CrTi<sub>7</sub>S<sub>24</sub> (Cm, monoclinic) by r2SCAN+rVV10 (remark: the magnetic order is undecided) → magnetization M 0.1 μB/atom